When substitutional S on Si sites at the (113) twin boundary of C54-TiSi2 (most stable site, one solute atom per 0.72 nm², with a the shortest axis and c the longest) is calculated with DFT (r2SCAN), the shortest S-Ti distance from the solute is 2.33 Å, the shortest S-Si distance from the solute is 2.54 Å, the Bader charge of the S solute is -1.36 e and the Voronoi volume of the S solute is 13.7 Å³.
When S substituting for Si at the coincidence interface of C54 TiSi2(001) with bcc Ta(110) (most stable site, one solute atom per 1.18 nm², matched at 6:15 surface cells, rotated by 10.7°, Ta strained by 1.6% and 0.2%, with a the shortest axis and c the longest) is calculated with DFT (r2SCAN) (remark: an idealized interface, with no sites tried inside the Ta), the shortest S-Ti distance from the solute is 2.44 Å, the shortest S-Ta distance from the solute is 2.55 Å, the shortest S-Si distance from the solute is 3.20 Å, the Bader charge of the S solute is -1.33 e and the Voronoi volume of the S solute is 16.5 Å³.